DFT results

According to DFT-r2SCAN, triclinic CrAs2S4 (space group P-1, no. 2) has a maximum atom-resolved spin moment of 3.229 μB.
At the rSCAN level, tetragonal Pb2HfTiO6 (space group P4/mmm, no. 123) shows a hole effective mass (harmonic mean over directions) of 0.461 mₑ.